DFT results

We ran r2SCAN + spin-orbit coupling on holes in the valence band of LiSi (lithium monosilicide) [I41/a, #88] (remark: The undoped crystal's own electrons and holes change the coefficient by 10 μV/K or more up to 10¹⁹ per cm³ at 300 K, up to 10²⁰ at 600 K and up to 10²⁰ at 900 K, and the second set's often at heavier doping and lower temperature too. Those values, of which some even have their sign reversed, hang on the gap, and on giving electrons and holes the same relaxation time. r2SCAN usually makes a gap too narrow. HSE06 gives these bands a gap of 0.23 eV) and found that its maximum S²σ/τ at 300 K for abs(S) ≥ 100 μV/K is 9.0 ×10¹⁰ W/(m K² s) and its maximum S²σ/τ at 600 K for abs(S) ≥ 100 μV/K is 26 ×10¹⁰ W/(m K² s).
We ran r2SCAN + spin-orbit coupling on electrons as charge carriers in Cu2InGaS4 [I-42m, #121] (remark: The undoped crystal's own electrons and holes change the coefficient by 10 μV/K or more up to 10¹⁸ per cm³ at 900 K, and the second set's often at heavier doping and lower temperature too. Those values hang on the gap, and on giving electrons and holes the same relaxation time. r2SCAN usually makes a gap too narrow. HSE06 gives these bands a gap of 1.42 eV) and found that its maximum S²σ/τ at 600 K for abs(S) ≥ 100 μV/K is 3.9 ×10¹⁰ W/(m K² s) and its maximum S²σ/τ at 900 K for abs(S) ≥ 100 μV/K is 9.0 ×10¹⁰ W/(m K² s).
We ran r2SCAN + spin-orbit coupling on electrons as charge carriers in BaZrGe2O7 [C2, #5] and found that its maximum PF/τ at 300 K is 3.3 ×10¹⁰ W/(m K² s), its maximum PF/τ at 600 K is 8.2 ×10¹⁰ W/(m K² s) and its maximum PF/τ at 900 K is 14 ×10¹⁰ W/(m K² s).
We ran r2SCAN + spin-orbit coupling on holes in Mg2OS [Pmmn] and found that its maximum PF/τ at 300 K is 18 ×10¹⁰ W/(m K² s), its maximum PF/τ at 600 K is 34 ×10¹⁰ W/(m K² s) and its maximum PF/τ at 900 K is 47 ×10¹⁰ W/(m K² s).
We ran HSE06 + spin-orbit coupling on holes in ScGaO3 [R-3] and found that its maximum PF/τ at 300 K is 52 ×10¹⁰ W/(m K² s), its maximum PF/τ at 600 K is 66 ×10¹⁰ W/(m K² s) and its maximum PF/τ at 900 K is 68 ×10¹⁰ W/(m K² s).
When holes in In4AsP3 [Amm2] is calculated with r2SCAN + spin-orbit coupling (remark: The undoped crystal's own electrons and holes change the coefficient by 10 μV/K or more up to 10¹⁸ per cm³ at 900 K, and the second set's often at heavier doping and lower temperature too. Those values hang on the gap, and on giving electrons and holes the same relaxation time. r2SCAN usually makes a gap too narrow. HSE06 gives these bands a gap of 1.06 eV), the maximum PF/τ at 300 K is 11 ×10¹⁰ W/(m K² s), the maximum PF/τ at 600 K is 34 ×10¹⁰ W/(m K² s) and the maximum PF/τ at 900 K is 60 ×10¹⁰ W/(m K² s).
We ran HSE06 + spin-orbit coupling on holes in the valence band of MgZnSnF6 [P312, #149] and found that its maximum PF/τ at 300 K is 8.6 ×10¹⁰ W/(m K² s), its maximum PF/τ at 600 K is 24 ×10¹⁰ W/(m K² s) and its maximum PF/τ at 900 K is 38 ×10¹⁰ W/(m K² s).
We ran r2SCAN + spin-orbit coupling on holes in Ba3MgSi2O8 [P-3] (remark: The holes are so heavy that they may hop rather than move in bands, which the calculation assumes) and found that its maximum PF/τ at 300 K is 8.4 ×10¹⁰ W/(m K² s), its maximum PF/τ at 600 K is 14 ×10¹⁰ W/(m K² s) and its maximum PF/τ at 900 K is 16 ×10¹⁰ W/(m K² s).